Simulation summary

| Crystal | Space group | Functional | Remark | Formation enthalpy [eV atom⁻¹] |
|---|---|---|---|---|
| RuAl3 | P63/mmc | DFT-LDA | doubtful: it includes the strain energy of another functional's geometry | -0.5 |
| Sn2Zn2SeTe3 | I4/mmm | PET-OMAD-S (machine-learned potential) | - | -0.2 |